DFT results

crystal  case  functional  remark  harmonic Gibbs free energy of adsorption at 10 Pa and 200 °C [eV]  harmonic Gibbs free energy of adsorption at 10 Pa and 300 °C [eV]  harmonic Gibbs free energy of adsorption at 10 Pa and 400 °C [eV]
dmbd adsorbed on Ru(10-11)  dmbd: 2,3-dimethylbutadiene  optB88-vdW//rev-vdW-DF2  the same calculation in rev-vdW-DF2 missed its lab check on binding energies  -1.24  -0.95  -0.66
SiCl$_{4}$ adsorbed on the Si-terminated (10$\bar{1}$1) surface of hexagonal MoSi$_{2}$  -  rev-vdW-DF2  this method missed its lab check on binding energies  0.75  0.98  1.21
CH$_{3}$F adsorbed on the Mo(110) surface  -  r²SCAN+rVV10//rev-vdW-DF2  the same calculation in rev-vdW-DF2 missed its lab check on binding energies  0.59  0.79  0.99